At the DFT-LDA level, NbSb₂O₇F (space group Cmmm, #65) (remark: doubtful: the cell and its end members may not have kept one structure) shows an energy of mixing ΔE_mix (reference states: Sb₃O₇F and Nb₃O₇F, both in space group Cmmm) of 66.40 meV atom⁻¹.